DFT results

Within r2SCAN meta-GGA, the jump of one solute Al atom into a neighboring Ag vacancy in Ag (Fm-3m) (2.9 Å jump with fractional vector 0, 0.5, 0.5) (remark: not checked against measurements) is found to have an energy barrier Eb of 0.46 eV.
The jump of one matrix ruthenium atom into an adjacent vacant ruthenium site in RuAl (Pm-3m, cubic) (jump distance 2.98 Å, fractional displacement (1, 0, 0)) was studied in r2SCAN meta-GGA (remark: not checked against measurements), where its energy barrier Eb equals 2.03 eV.